DFT results

At the HSE06 level, the (01-12) O16Sr2Zr7 surface (R-3) (terminated by O over O, O, Zr and Sr, from the bulk band edges) shows an ionization potential of 7.93 eV. According to HSE06, the (110) alpha-MnMoO4 surface (C2/m) (terminated by O over O and Mn2O4, from the bulk band edges) has an ionization potential of 6.47 eV. According to r²SCAN, the (10-10) AlI3O9 surface (P63) (terminated by O over O, I and O, from the bulk band edges) has an ionization potential of 8.66 eV. At the HSE06 level, the (011) AsRuSb surface (Pmn21) (terminated by As over As and Ru, from the bulk band edges) shows an ionization potential of 5.28 eV.